Simulation summary

| compound | case | theory | remark | initial-state energy relative to the neutral site and a free H atom [eV] |
|---|---|---|---|---|
| V_O near the SiO2/polar-face 4H-SiC interface (model 4) | 5.1 Å into the amorphous SiO2 from interface 1, the Si face, (0001), of 4H-SiC against SiO2, total charge 0, reaction: Si-Si + a free H atom → Si• + H-Si, or a bridge of H | RPBE | one path at one site in one model; may include a change elsewhere in the stack; the start is hardly a minimum; not checked against measurements | 0.19 |